First-principles data

formula  case  method  remark  result
free-standing (111) slab of polar orthorhombic (Pca21) ZrO2 with 5 cation layers  bare slab, in-plane cell relaxed, areas taken before relaxation, polar axis [001]  one-shot HSE06 on r2SCAN+rVV10 orbitals and geometries  not checked against measurements; the k-mesh can miss a band edge  ionisation potential at the positive polar surface 6.46 eV; ionization energy of the negative polar surface 8.03 eV; χ (P⁺ surface) 2.39 eV; electron affinity χ of the negatively poled surface 3.96 eV; computed bandgap energy (counting any surface states) 4.07 eV
unsupported 2-cation-layer Hf0.5Zr0.5O2 (010) slab cleaved from the centrosymmetric orthorhombic Pbcn phase  indexing cell: 4.9 × 5.7 × 5.2 Å, cation order: alternating Hf/Zr planes, adsorbates: none  HSE06 on r2SCAN+rVV10 geometries  this method missed its lab check; it may have no barrier to the lower form; only metastable; the k-mesh can miss a band edge  IP (bulk VBM, higher-vacuum-level side) 6.44 eV; ionization energy from the bulk VBM at the surface with the lower vacuum level 6.12 eV
unsupported MgO(110) film (NaCl structure, Fm-3m, 10 cation layers)  2×2 supercell, 5 H2O adsorbed on each surface per 50 Å² cell  one-shot HSE06 on r2SCAN+rVV10 orbitals and geometries  this method missed its lab check; some molecules are loosely bound and turn easily; sensitive to the arrangement of H; the k-mesh can miss a band edge  IP (bulk VBM, average of both sides) 7.49 eV
free-standing brookite TiO2(001) slab with 6 cation layers  indices based on a 9.2 × 5.4 × 5.1 Å unit cell, +2% in-plane biaxial strain, no adsorbates  one-shot HSE06 on r2SCAN+rVV10 orbitals and geometries  not checked against measurements; the k-mesh can miss a band edge  ionization energy averaged over both surfaces 8.25 eV
unsupported 6-cation-layer HfO2 (010) slab cleaved from the antipolar Pbca phase  orientation given for a 10.0 × 5.2 × 5.0 Å bulk cell, each surface carrying 5 adsorbed H2O per 50 Å²  one-shot HSE06 on r2SCAN+rVV10 orbitals and geometries  this method missed its lab check; some molecules are loosely bound and turn easily; sensitive to the arrangement of H; the k-mesh can miss a band edge  IP (bulk VBM, average of both sides) 6.71 eV
free-standing wz-ZnO(0001) (bulk space group P6_3mc, thickness of 3 cation layers)  2×2 supercell, 2 F⁻ adsorbed on the positive surface and as many H⁺ on the negative surface per 36 Å² cell  one-shot HSE06 on r2SCAN+rVV10 orbitals and geometries  not checked against measurements; sensitive to the arrangement of H; the k-mesh can miss a band edge  ionisation potential at the positive polar surface 7.85 eV; ionization energy of the negative polar surface 6.08 eV; χ (P⁺ surface) 4.72 eV; electron affinity χ of the negatively poled surface 2.96 eV; computed bandgap energy (counting any surface states) 3.12 eV
unsupported (01-12) slab of corundum-type α-Al2O3 (space group R-3c) containing 6 cation layers  pristine surface, indexed using lattice parameters 4.8, 4.8 and 13.0 Å  r2SCAN+rVV10  the same calculation in HSE06 missed its lab check; the k-mesh can miss a band edge  IP (bulk VBM, average of both sides) 7.24 eV
free-standing (01-11) film of 6 cation layers cut from hexagonal (P-3m1) La2O3  indexing cell 3.9 × 3.9 × 6.1 Å, surface cell 2×1, H2O coverage per face: 5 per 55 Å²  one-shot HSE06 on r2SCAN+rVV10 orbitals and geometries  not checked against measurements; sensitive to the arrangement of H; the k-mesh can miss a band edge  ionization energy averaged over both surfaces 6.55 eV; E_vac − E_CBM averaged over both faces 1.13 eV; computed bandgap energy (counting any surface states) 5.43 eV